Calculated properties

r²SCAN predicts that Cl substituting for O in rhombohedral BiFeO3 (space group R3c) (1 in 18) (remark: doubtful: it includes the strain energy of another functional's geometry) has an energy of substitution of 2.40 eV.

DFT-LDA predicts that Al3GaLa (space group I4mm, no. 107) has a DOS near E_F (about ±0.2 eV) of 0.483 states/eV per atom.

GGA-PBEsol gives a neutral vacant C site in CGa2Ru2Y (space group P4/mmm, no. 123) (pure-element reservoirs, 24-atom supercell) a ΔE_f of -0.47 eV.

r²SCAN gives As substituting for Sn in La5Sn2O12 (space group C2/m) (1 in 4) a DOS near E_F (about ±0.4 eV) of 0.732 states/eV per atom.

HSE12s+SOC gives O4TiW(110) surface (space group Pmc2_1, no. 26) (7.2 Å thick) (remark: doubtful: this k-mesh is coarse for a metal) an E_vac − E_VBM of 4.99 eV.

HSE predicts that Ag incorporated on the In sublattice (14-fold site) in CaIn4La2Sr (space group R-3m, no. 166) (1 in every 16 substituted) has a DOS near E_F (about ±0.4 eV) of 0.549 states/eV per atom.

GGA-PBEsol gives CTaTiZn(11-20) surface (space group R3m, no. 160) (7.7 Å thick) a workfunction of 3.34 eV.

HSE03 gives AsIn3S3(010) surface (space group Cm, no. 8) (4.0 Å thick) (remark: doubtful: it includes the strain energy of another functional's geometry) an E_surf of 0.28 J/m².

HSE12 gives S5SeZn6(100) surface (space group C2, no. 5) (17.2 Å thick) a calculated bandgap energy of 3.57 eV.

DD-r2SCANH gives Hg incorporated on the Zn sublattice (site 1 of 4) in BeTe8Zn7 (space group Amm2, no. 38) (1 in every 14 substituted) a calculated largest energy gap near the Fermi level of 2.370 eV and a calculated HOMO-LUMO energy gap ΔE_HL of 2.370 eV.

HISS predicts that GeNaP(11-20) surface (space group P6_3mc, no. 186) (10.9 Å thick) has a conduction band minimum below the vacuum level of 2.98 eV.

HSE gives a neutral vacant N site (site 4 of 5) in GaInN5Sc3 (space group R3m, no. 160) (pure-element reservoirs, 40-atom supercell) (remark: doubtful: it includes the strain energy of another functional's geometry) a ΔE_f of 2.91 eV.